First-principles data

When a neutral v_Ga center in a sheet of gallium(II) telluride (Te-rich, in-plane ε_xx = ε_yy = +2.4%, 36 atoms per cell) is calculated with MACE-MPA-0 (machine-learned potential), the defect formation energy is 1.20 eV.
When a neutral v_In center in ordered In0.25Al0.75As in No. 38 (vs. pure elements, 32 atoms/cell) is calculated with DFT (LDA) (remark: doubtful: it includes the strain energy of another functional's geometry), the defect formation energy is 3.80 eV.